Computed values

A Ta vacancy defect neighboring N at an interstitial site in Al₃Ta [I4/mmm] (D022 structure) was studied in PBEsol (remark: not checked against measurements), where its formation energy above that of the most favorable N site, at the Al-rich extreme where the formation energy of a native defect falls to zero equals 0.00 eV, its formation energy above that of the most favorable N site, at the Ta-rich extreme where the formation energy of a native defect falls to zero equals 1.03 eV and its formation energy relative to the most stable N site, at the midpoint of the chemical potential range equals 0.00 eV.
A Lu vacancy defect neighboring N at an interstitial site in Al₃Lu [Pm3̄m] was studied in r2SCAN (remark: not checked against measurements), where its formation energy above that of the most favorable N site, at the Al-rich extreme where the formation energy of a native defect falls to zero equals 0.00 eV, its formation energy above that of the most favorable N site, at the Lu-rich extreme where the formation energy of a native defect falls to zero equals 2.67 eV and its formation energy relative to the most stable N site, at the midpoint of the chemical potential range equals 1.15 eV.
Interstitial N next to a vacancy of Rh in Rh2Si [Pnma] (vacancy on the 4c Rh site whose nearest neighbor is Si at 2.47 Å) was studied in PBEsol (remark: not checked against measurements), where its formation energy above that of the most favorable N site, at the Rh-rich extreme where the formation energy of a native defect falls to zero equals 2.02 eV, its formation energy above that of the most favorable N site, at the Si-rich extreme where the formation energy of a native defect falls to zero equals 0.00 eV and its formation energy relative to the most stable N site, at the midpoint of the chemical potential range equals 0.21 eV.
Within r2SCAN, the vacancy neighboring N at an interstitial site in Al [Fm3̄m] (remark: not checked against measurements) is found to have a formation energy relative to the most stable N site of 1.00 eV.